- OsCe3I3 (P2_1/m): r2SCAN+rVV10 magnetic moment 0.00 μB/atom
- Sc4RhAg2In (R-3m): r2SCAN states at the Fermi level 0.65 per eV per atom
- AuPtNb6 (Pm-3): r2SCAN states at Fermi level with spin-orbit coupling 1.22 per eV per atom
- Nb3SI3Cl4 (P3m1): r2SCAN+rVV10 distance to the next valence band 0.00 eV
- NiSiO3 (C2/c): r2SCAN+U mean Bader basin volume (Ni) 9.4 Å³, mean Bader basin volume (Si) 2.8 Å³, mean Bader basin volume (O) 13.8 Å³
- C14H17BF2N4 (P-1): r2SCAN+rVV10 mean Bader charge (C) 0.20 e, mean Bader charge (H) 0.05 e, mean Bader charge (B) 2.42 e, mean Bader charge (N) -1.11 e, mean Bader charge (F) -0.86 e
- TaS4I (C2/c): r2SCAN+rVV10 electrons per atom (filled shells, Ta 5d) 3.8, electrons per atom (filled shells, S 3p) 4.2, band centre from the Fermi level (filled shells, S 3p) -4.32 eV, electrons per atom (filled shells, I 5p) 5.1, band centre from the Fermi level (filled shells, I 5p) -2.34 eV
- PtNi (Cm): r2SCAN elastic constant (C46) -22.2 GPa
- CoNiY2O6 (R-3): r2SCAN+U field gradient Vzz (Y) 10.7 ×10²¹ V/m², field gradient's asymmetry (Y) 0.00, field gradient Vzz (Ni) 0.104 ×10²¹ V/m², field gradient's asymmetry (Ni) 0.01, quadrupole coupling size (Ni) 0.406 MHz, highest NQR line (Ni) 0.203 MHz
- Mn5V4Ta (P4/mmm): r2SCAN log moment slope with log volume 1.83, hydrostatic bulk modulus 104 GPa
- MoYBa2O6 (P2_1/c): r2SCAN+U electrons per atom (filled shells, O 2p) 5.0, band centre from the valence band top (filled shells, O 2p) -3.43 eV
- IrV8 (I4/mmm): r2SCAN magnetic moment 0.09 μB/atom